First-principles data

When an O atom (bonded to 1 In, 1 Ga and 1 Zn; 3.65 Å from the defect) at interstitial H (charge -1; as H on metal; nearest metals Ga at 1.5 Å, Ga at 3.6 Å, Ga at 3.6 Å and Zn at 3.9 Å) in low-density a-InGaZnO4 (ρ = 4.75 g/cm³) is calculated with LAK on r²SCAN geometries (remark: such values missed their lab check; a learned potential made the glass; usually not the lowest form at this charge), the C_Q(¹⁷O) is 3.79 MHz. We ran LAK on r²SCAN geometries on an O atom (bonded to 3 In; 2.83 Å from the defect) at an O vacancy holding one H (charge -1; as H on metal; the missing O was bonded to 3 In; nearest metals In at 2.1 Å, In at 2.4 Å, In at 2.5 Å, In at 3.2 Å and In at 3.6 Å) in amorphous In2O3 (remark: such values missed their lab check; a learned potential made the glass; it may ionize in a larger cell; metals trap two of the electrons, and in HSE06 such forms are almost never as stable as charge +1; includes a lasting rearrangement of the glass) and found that its C_Q(¹⁷O) is 3.77 MHz. When an O atom (neighbours Ga at 1.83 Å (which has 5 O), In at 2.09 Å (5 O), In at 2.10 Å (5 O); 3.17 Å from the defect) at an O vacancy holding one H (charge +1; as H on metal; the missing O was bonded to 4 In; nearest metals In at 2.0 Å, In at 2.3 Å, In at 2.4 Å, In at 2.4 Å and In at 3.4 Å) in amorphous oxide with a metal composition of In:Ga:Zn = 3:1:2 is calculated with r2SCAN (remark: such values missed their lab check; a learned potential made the glass; the structure isn't a minimum in HSE06; includes a lasting rearrangement of the glass), the C_Q(¹⁷O) is 4.27 MHz and the η (EFG) is 0.10. We ran r2SCAN on an O atom (bonded to 3 Zn; 2.78 Å from the defect) at an O vacancy holding one H (charge -1; as H on metal; the missing O was bonded to 4 Zn; nearest metals Zn at 1.8 Å, Zn at 1.9 Å, Zn at 2.2 Å, Zn at 2.8 Å and Zn at 3.4 Å) in amorphous In-Zn-O with In:Zn = 1:5 (remark: such values missed their lab check; a learned potential made the glass; it may ionize in a larger cell; metals trap two of the electrons, and in HSE06 such forms are almost never as stable as charge +1) and found that its C_Q(¹⁷O) is 3.12 MHz and its η (EFG) is 0.34. We ran r2SCAN on an O atom (bonded to 3 In; 2.79 Å from the defect) at an O vacancy holding two H (charge +2; as one H on metal and a hydroxyl; the missing O was bonded to 2 In and 2 Ga; nearest metals Ga at 2.0 Å, In at 2.2 Å, Ga at 2.2 Å, In at 2.7 Å and Ga at 3.4 Å) in amorphous In-Ga-O with In:Ga = 3:1 (remark: such values missed their lab check; a learned potential made the glass) and found that its C_Q(¹⁷O) is 5.28 MHz and its η (EFG) is 0.37. We ran LAK on r²SCAN geometries on an O atom (bonded to 2 In, 1 Ga and 1 Zn at 1.88 to 2.22 Å) in amorphous oxide with a metal composition of In:Ga:Zn = 10:1:1 (defect-free, melt-quenched sample 4) (remark: such values missed their lab check; a learned potential made the glass) and found that its C_Q(¹⁷O) is -2.52 MHz. When an O atom (bonded to 2 In and 2 Zn at 1.92 to 2.13 Å) in amorphous In-Ga-Zn oxide (In:Ga:Zn = 2:2:1) (defect-free, quenched sample 1) is calculated with r²SCAN with semicore states (remark: such values missed their lab check; a learned potential made the glass), the C_Q(¹⁷O) is 1.52 MHz. We ran r²SCAN with semicore states on an O atom (bonded to 3 In and 1 Zn at 1.99 to 2.21 Å) in amorphous In-Zn-O with In:Zn = 2:1 (defect-free, melt-quenched sample 1) (remark: such values missed their lab check; a learned potential made the glass) and found that its C_Q(¹⁷O) is 1.72 MHz. When an O atom (bonded to 3 Ga; 3.35 Å from the defect) at an O vacancy (charge 0; the missing O was bonded to 2 Ga and 1 Zn; nearest metals Ga at 1.5 Å, Ga at 1.6 Å, Zn at 2.1 Å, Zn at 3.4 Å and Ga at 3.5 Å) in amorphous oxide with a metal composition of In:Ga:Zn = 1:2:1 is calculated with r2SCAN (remark: such values missed their lab check; a learned potential made the glass), the C_Q(¹⁷O) is 5.72 MHz and the η (EFG) is 0.12. When an O atom (bonded to 3 In and 1 Ga; 3.02 Å from the defect) at an O vacancy holding two H (charge 0; as two H on metals; the missing O was bonded to 4 In; nearest metals In at 2.1 Å, In at 2.2 Å, In at 2.6 Å, In at 2.6 Å and In at 3.5 Å) in amorphous In-Ga-O with In:Ga = 2:1 is calculated with r2SCAN (remark: such values missed their lab check; a learned potential made the glass), the C_Q(¹⁷O) is -3.96 MHz and the η (EFG) is 0.56. We ran HSE06 on r²SCAN geometries on an O atom (of a hydroxyl; neighbours Ga at 1.88 Å (which has 4 O), Zn at 1.98 Å (4 O), Zn at 2.24 Å (5 O); H at 1.003 Å; 1.0 Å from the defect) at interstitial H (charge +1; as a hydroxyl; nearest metals Ga at 2.4 Å, Zn at 2.5 Å, Zn at 2.5 Å, Zn at 2.6 Å and Zn at 2.8 Å) in amorphous Ga-Zn-O with Ga:Zn = 1:2 (remark: such values missed their lab check; a learned potential made the glass; includes a lasting rearrangement of the glass) and found that its C_Q(¹⁷O) is -4.64 MHz and its η (EFG) is 0.84. We ran LAK on r²SCAN geometries on an O atom (of a hydroxyl; neighbours Zn at 2.03 Å (which has 4 O), Zn at 2.17 Å (3 O), In at 2.22 Å (6 O); H at 0.971 Å; 0.97 Å from the defect) at interstitial H (charge -1; as a hydroxyl; nearest metals Zn at 2.3 Å, Zn at 2.4 Å, In at 2.5 Å, Zn at 2.8 Å and Zn at 3.1 Å) in amorphous oxide with a metal composition of In:Ga:Zn = 1:1:2 (remark: such values missed their lab check; a learned potential made the glass; metals trap two of the electrons, and in HSE06 such forms are almost never as stable as charge +1) and found that its C_Q(¹⁷O) is -6.26 MHz and its η (EFG) is 0.41. When an O atom (bonded to 3 In and 1 Zn; 3.32 Å from the defect) at interstitial H (charge -1; as H on metal; nearest metals Zn at 1.6 Å, In at 2.1 Å, In at 2.9 Å, In at 3.0 Å and In at 3.1 Å) in amorphous In-Ga-Zn oxide (In:Ga:Zn = 4:2:3) is calculated with HSE06 on r²SCAN geometries (remark: such values missed their lab check; a learned potential made the glass; usually not the lowest form at this charge), the C_Q(¹⁷O) is 2.24 MHz. We ran r2SCAN on an O atom (bonded to 1 In and 4 Zn; 2.67 Å from the defect) at interstitial H (charge -1; as a hydroxyl; nearest metals Zn at 2.5 Å, Zn at 2.5 Å, Zn at 2.6 Å, In at 2.6 Å and In at 2.6 Å) in amorphous In-Zn-O with In:Zn = 1:1 (remark: such values missed their lab check; a learned potential made the glass; metals trap two of the electrons, and in HSE06 such forms are almost never as stable as charge +1) and found that its C_Q(¹⁷O) is 3.23 MHz and its η (EFG) is 0.58. We ran LAK on r²SCAN geometries on an O atom (bonded to 3 In and 1 Ga; 3.10 Å from the defect) at interstitial H (charge +1; as a hydroxyl; nearest metals In at 2.4 Å, In at 2.8 Å, In at 2.8 Å, In at 2.9 Å and Ga at 3.0 Å) in amorphous oxide with a metal composition of In:Ga:Zn = 4:1:1 (remark: such values missed their lab check; a learned potential made the glass; the sign means little, as η is near 1) and found that its C_Q(¹⁷O) is 2.34 MHz. We ran LAK on r²SCAN geometries on an O atom (neighbours Zn at 1.90 Å (which has 3 O), Ga at 1.93 Å (4 O), Zn at 1.95 Å (4 O), Zn at 2.21 Å (4 O); 2.63 Å from the defect) at an O vacancy holding one H (charge +1; as H on metal; the missing O was bonded to 1 Ga and 3 Zn; nearest metals Ga at 1.7 Å, Zn at 2.1 Å, Zn at 2.4 Å, Zn at 2.8 Å and Zn at 3.3 Å) in amorphous In-Ga-Zn oxide (In:Ga:Zn = 1:3:6) (remark: such values missed their lab check; a learned potential made the glass) and found that its C_Q(¹⁷O) is 3.65 MHz and its η (EFG) is 0.43.